With PET-OMat-S (machine-learned potential), we obtain for the MgHfN2 (110) surface (I-42d) (6.9 Å film) a surface formation energy of 1.8 J/m^2.
With PBEsol, we obtain for the face-centered cubic Ni (111) surface (9.9 Å film) (remark: doubtful: it includes the strain energy of another functional's geometry) a surface formation energy of 2.3 J/m^2. Experiment gives Ni (Fm-3m) a mean surface energy of 2.28 J/m² (solid-vapor surface).